Calculated properties

DFT (r2SCAN) run on TiRu3Al5 (Imm2) finished: crystal density = 5.364 g/cm3, mean NN distance = 2.509 Å, a-axis lattice constant = 4.192 Å, b-axis lattice constant = 12.24 Å, unit-cell parameter c = 5.866 Å, average Ru-site bond length (8 nearest neighbors) = 2.535 Å
DFT (r2SCAN) run on Sc2NiB4 (Ibam) finished: crystal density = 3.543 g/cm3, mean NN distance = 1.851 Å, a-axis lattice constant = 7.561 Å, b-axis lattice constant = 9.808 Å, unit-cell parameter c = 4.850 Å, mean distance between the B site and its first-shell neighbors = 1.550 Å
DFT (PBEsol) run on KInS (Cmcm) finished: crystal density = 3.670 g/cm3, mean NN distance = 2.799 Å, a-axis lattice constant = 3.804 Å, b-axis lattice constant = 17.16 Å, unit-cell parameter c = 5.158 Å, average S-site bond length (2 nearest neighbors) = 2.608 Å
DFT (PBEsol) run on CsRb3Pb2Sn2 (Pm) finished: crystal density = 5.089 g/cm3, mean NN distance = 3.379 Å, a-axis lattice constant = 7.235 Å, b-axis lattice constant = 6.765 Å, unit-cell parameter c = 7.243 Å, β angle of the conventional unit cell = 106.6 degrees
DFT (r2SCAN) run on ZrPtNi3Pd (Cm), Cm configuration, 42% heteroatomic pairs finished: crystal density = 11.60 g/cm3, mean NN distance = 2.512 Å, a-axis lattice constant = 8.442 Å, b-axis lattice constant = 4.808 Å, unit-cell parameter c = 8.451 Å, β angle of the conventional unit cell = 108.3 degrees
DFT (PBEsol) run on SrWF6 (C2/m) finished: crystal density = 5.539 g/cm3, mean NN distance = 2.027 Å, b-axis lattice constant = 6.357 Å, unit-cell parameter c = 5.684 Å, β angle of the conventional unit cell = 110.5 degrees, minimum nearest-neighbour distance for W = 1.927 Å
DFT (r2SCAN) run on LiScHfCoCu2Al3 (Pm) finished: crystal density = 6.043 g/cm3, mean NN distance = 2.551 Å, a-axis lattice constant = 7.108 Å, b-axis lattice constant = 3.057 Å, unit-cell parameter c = 7.150 Å, β angle of the conventional unit cell = 118.4 degrees
DFT (r2SCAN) run on ZrGeO4 (P21/c) finished: crystal density = 5.725 g/cm3, mean NN distance = 1.921 Å, a-axis lattice constant = 5.520 Å, b-axis lattice constant = 4.664 Å, unit-cell parameter c = 5.499 Å, β angle of the conventional unit cell = 111.0 degrees
DFT (r2SCAN) run on BiNbO4 (I41/amd) finished: crystal density = 6.454 g/cm3, mean NN distance = 1.935 Å, a-axis lattice constant = 7.443 Å, unit-cell parameter c = 6.797 Å, average Nb-site bond length (4 nearest neighbors) = 1.848 Å [expt.: BiNbO4 (phase not stated): density = 7.297 g/cm³ (from XRD lattice parameters)]
DFT (r2SCAN) run on Bi2SSe2 (C2/m) finished: crystal density = 6.719 g/cm3, mean NN distance = 2.853 Å, a-axis lattice constant = 7.142 Å, b-axis lattice constant = 12.50 Å, unit-cell parameter c = 7.060 Å, β angle of the conventional unit cell = 107.5 degrees
DFT (r2SCAN) run on BaSb (C2/m) finished: crystal density = 5.334 g/cm3, mean NN distance = 3.196 Å, a-axis lattice constant = 12.63 Å, b-axis lattice constant = 4.878 Å, unit-cell parameter c = 5.323 Å, β angle of the conventional unit cell = 100.3 degrees
r2SCAN+D3(BJ) run on C10H2Cl2O2S2 (C2/c) finished: crystal density = 1.917 g/cm3, mean NN distance = 1.351 Å, a-axis lattice constant = 21.30 Å, b-axis lattice constant = 5.569 Å, unit-cell parameter c = 17.47 Å, β angle of the conventional unit cell = 104.8 degrees
DFT (r2SCAN) run on Ba2PbAl (R3m) finished: crystal density = 4.671 g/cm3, mean NN distance = 3.149 Å, a-axis lattice constant = 4.716 Å, unit-cell parameter c = 28.18 Å, average Pb-site bond length (3 nearest neighbors) = 2.855 Å
DFT (PBEsol) run on MnAu5 (Amm2) finished: crystal density = 17.33 g/cm3, mean NN distance = 2.819 Å, a-axis lattice constant = 4.720 Å, b-axis lattice constant = 8.534 Å, unit-cell parameter c = 4.948 Å, average Au-site bond length (12 nearest neighbors) = 2.866 Å
DFT (PBEsol) run on Mn2B2Ge (Cmmm) finished: crystal density = 7.420 g/cm3, mean NN distance = 2.002 Å, a-axis lattice constant = 2.965 Å, b-axis lattice constant = 10.91 Å, unit-cell parameter c = 2.825 Å, average Ge-site bond length (2 nearest neighbors) = 2.276 Å
DFT (PBEsol) run on PtCo2Ni2Al5 (R3m) finished: crystal density = 7.740 g/cm3, mean NN distance = 2.448 Å, a-axis lattice constant = 4.087 Å, unit-cell parameter c = 25.14 Å, average Pt-site bond length (8 nearest neighbors) = 2.554 Å
hybrid DFT (HSE06) run on Mg2HgBeTe4 (P3m1) finished: crystal density = 5.104 g/cm3, mean NN distance = 2.672 Å, a-axis lattice constant = 4.429 Å, unit-cell parameter c = 14.72 Å, average Be-site bond length (4 nearest neighbors) = 2.600 Å
DFT (PBEsol) run on Co2Ag2Rh3 (Cm) finished: crystal density = 11.17 g/cm3, mean NN distance = 2.524 Å, a-axis lattice constant = 9.190 Å, b-axis lattice constant = 2.688 Å, unit-cell parameter c = 7.734 Å, β angle of the conventional unit cell = 91.97 degrees
DFT (r2SCAN) run on LiS8 (Cm) finished: crystal density = 2.202 g/cm3, mean NN distance = 1.964 Å, a-axis lattice constant = 10.26 Å, b-axis lattice constant = 7.798 Å, unit-cell parameter c = 6.203 Å, β angle of the conventional unit cell = 126.8 degrees
DFT (r2SCAN) run on Pb3Hg4STe6 (R3m) finished: crystal density = 6.769 g/cm3, mean NN distance = 2.860 Å, a-axis lattice constant = 4.671 Å, unit-cell parameter c = 86.53 Å, average Pb-site bond length (4 nearest neighbors) = 3.086 Å
DFT (r2SCAN) run on WNb2Co (R-3m) finished: crystal density = 11.08 g/cm3, mean NN distance = 2.756 Å, a-axis lattice constant = 2.790 Å, unit-cell parameter c = 28.60 Å, average Nb-site bond length (12 nearest neighbors) = 2.834 Å
hybrid DFT (HSE06) run on BeZnSi2As4 (P1) finished: crystal density = 4.427 g/cm3, mean NN distance = 2.313 Å, a-axis lattice constant = 6.640 Å, b-axis lattice constant = 6.643 Å, unit-cell parameter c = 12.22 Å
DFT (PBEsol) run on Nb2Fe3Ni4 (C2/m) finished: crystal density = 9.089 g/cm3, mean NN distance = 2.499 Å, a-axis lattice constant = 8.270 Å, b-axis lattice constant = 3.581 Å, unit-cell parameter c = 7.728 Å, β angle of the conventional unit cell = 110.1 degrees
DFT (r2SCAN) run on Hf8Cr (I4/mmm) finished: crystal density = 12.96 g/cm3, mean NN distance = 2.881 Å, a-axis lattice constant = 10.70 Å, unit-cell parameter c = 3.312 Å, mean distance between the Hf site and its first-shell neighbors = 3.155 Å
DFT (r2SCAN) run on hcp Ta (P63/mmc) finished: crystal density = 16.21 g/cm3, mean NN distance = 2.890 Å, a-axis lattice constant = 2.890 Å, unit-cell parameter c = 5.125 Å, average Ta-site bond length (12 nearest neighbors) = 2.974 Å [expt.: Ta (cubic, Im-3m): density = 16.6 g/cm³]
DFT (r2SCAN) run on Cu3TeSe3Br (R3m) finished: crystal density = 5.623 g/cm3, mean NN distance = 2.430 Å, a-axis lattice constant = 7.769 Å, unit-cell parameter c = 10.76 Å, average Cu-site bond length (4 nearest neighbors) = 2.447 Å
DFT (r2SCAN) run on RhCu5 (Amm2) finished: crystal density = 9.696 g/cm3, mean NN distance = 2.516 Å, a-axis lattice constant = 4.210 Å, b-axis lattice constant = 2.608 Å, unit-cell parameter c = 13.12 Å, minimum nearest-neighbour distance for Rh = 2.562 Å
r2SCAN+rVV10 run on HfTaSeTe3 (Pm) finished: crystal density = 8.258 g/cm3, mean NN distance = 2.719 Å, a-axis lattice constant = 6.529 Å, b-axis lattice constant = 3.762 Å, unit-cell parameter c = 6.724 Å, β angle of the conventional unit cell = 90.51 degrees
hybrid DFT (HSE06) run on HfZrO4 (Cmmm) finished: crystal density = 7.346 g/cm3, mean NN distance = 2.083 Å, a-axis lattice constant = 6.830 Å, b-axis lattice constant = 6.847 Å, unit-cell parameter c = 3.226 Å, average Zr-site bond length (6 nearest neighbors) = 2.098 Å
DFT (r2SCAN) run on In4Al3N6Sb (R3m) finished: crystal density = 5.697 g/cm3, mean NN distance = 2.046 Å, a-axis lattice constant = 3.352 Å, unit-cell parameter c = 67.06 Å, average N-site bond length (4 nearest neighbors) = 2.065 Å
hybrid DFT (HSE06) run on Cs2InBr5 (P4/mmm) finished: crystal density = 3.783 g/cm3, mean NN distance = 2.982 Å, a-axis lattice constant = 7.871 Å, unit-cell parameter c = 5.528 Å, mean distance between the Br site and its first-shell neighbors = 2.687 Å
DFT (PBEsol) run on Ba2ZrSnO6 (P4/mmm) finished: crystal density = 6.726 g/cm3, mean NN distance = 2.238 Å, a-axis lattice constant = 4.166 Å, unit-cell parameter c = 8.260 Å, mean distance between the Ba site and its first-shell neighbors = 2.915 Å